Simulation summary

ordered CdS0.2Se0.4Te0.4 (Cm) by DFT (PBE) -> density 5.325 g/cc, mean nearest-neighbour distance 2.677 Å, lattice parameter along the a axis 14.80 Å, b lattice parameter 4.470 Å, unit-cell edge length c 10.94 Å, lattice parameter β (conventional cell) 119.7 deg
SnHgTi2 (Pmmm) by revPBE -> density of electronic states g(E) within roughly 0.2 eV on either side of the Fermi level 0.792 states/eV per atom, average vF 2.891 10⁵ m/s
fluorite CdF2 (Fm-3m), (111) surface plane, film thickness 19.0 Å by DFT (PBEsol) -> computed bandgap 2.80 eV [expt.: bulk CdF2 (Fm-3m): band gap = 8.0 eV (approximate)]
CoRh (P-6m2) by DFT (PBEsol) -> total magnetic moment per atom 1.15 μB/atom
NiAs-type MnSb (P63/mmc), (10-10) surface, 3.5 Å film by DFT (PBE) -> mean nearest-neighbour distance 2.685 Å, distance between the top and bottom atomic planes of the slab 2.064 Å, min. internuclear distance 2.685 Å
NiCoFe2B2 (Fmm2), (110) surface plane, film thickness 5.3 Å by DFT (PBEsol) -> density of electronic states g(E) within roughly 0.2 eV on either side of the Fermi level 0.823 states/eV per atom, near-EF spin polarization -40.37 %, maximum site-projected spin moment 2.553 μB
Au3CuSn4 (P-3m1) by DFT (PBE) -> density of electronic states g(E) within roughly 0.4 eV on either side of the Fermi level 0.373 states/eV per atom
SnP3 (R-3m) by PBE+D3 -> density of electronic states g(E) within roughly 0.2 eV on either side of the Fermi level 0.228 states/eV per atom